Compound  System  Theory  Remark  Oxygen-17 quadrupolar coupling C_Q [MHz]
In-Ga-O in the amorphous phase (In:Ga at. ratio 1:5)  O atom (bonded to 3 Ga; 3.16 Å from the defect) at an O vacancy (charge 0; the missing O was bonded to 3 Ga; nearest metals Ga at 1.5 Å, Ga at 1.5 Å, Ga at 3.4 Å, Ga at 3.7 Å and Ga at 3.7 Å)  HSE06 on r2SCAN geometries  such values missed their lab check; a learned potential made the glass; includes a lasting rearrangement of the glass  6.79
amorphous In-Ga-Zn oxide (In:Ga:Zn = 2:3:1)  O atom (bonded to 1 In and 2 Ga; 3.36 Å from the defect) at an O vacancy (charge +2; the missing O was bonded to 2 In, 1 Ga and 1 Zn; nearest metals In at 2.3 Å, In at 2.6 Å, Zn at 2.7 Å, Ga at 2.7 Å and In at 3.4 Å)  LAK on r2SCAN geometries  such values missed their lab check; a learned potential made the glass  5.45